{"compound": "LaO₃V", "space_group": "Imma", "method": "r2SCAN+U", "band-gap shift per unit pressure [meV/GPa]": -8.6, "calculated dE_g/d ln V [eV]": 1.55, "calculated dE_g^dir/d ln V [eV]": 0.69, "logarithmic derivative of the magnetic moment with respect to volume": 0.28, "bulk modulus (K) [GPa]": 180}
{"compound": "Ba₃Zn₁₁", "space_group": "Immm", "method": "r2SCAN meta-GGA", "formation enthalpy [eV per atom]": -0.19}
{"compound": "KPdPuSe₃", "space_group": "Cmcm", "method": "r2SCAN+rVV10", "mean atomic volume [Å³ per atom]": 25.8}
{"compound": "Ga₄Ni₆Sr", "space_group": "P6̄m2", "method": "r2SCAN meta-GGA", "N(E_F) [per eV per atom]": 0.54}